{"compound": "ZnAl2Te4 (zinc aluminum telluride)", "space_group": "P4/nbm", "method": "MACE-MPA-0 (machine-learned potential)", "cell volume per atom [Å³ per atom]": 29.7}
{"compound": "As1 Ga7 Sb6", "space_group": "R3m", "method": "DFT (r2SCAN)", "remark": "without LO-TO splitting", "highest phonon wavenumber at q = 0 (without LO–TO splitting) [cm-1]": 251}